KI (space group Pm-3m), (110) surface, 15.4 Å film by HSEsol => ionization energy 5.76 eV; vs experiment: KI (Fm-3m): ionisation energy = 7.3 eV (photoemission threshold)
B4 MgO, (10-10)-oriented surface, 8.6 Å thick film by DFT-LDA => ionization energy 5.77 eV; vs experiment: MgO (Fm-3m): ionisation energy = 9.1 eV (UPS)
Al2NP (space group P3m1), (11-20) surface, 8.7 Å film by DFT (PBE) => ionization energy 5.06 eV
hexagonal WO3 (space group P6/mmm), (11-20) surface, 12.3 Å film by HSE06 hybrid DFT => ionization energy 8.07 eV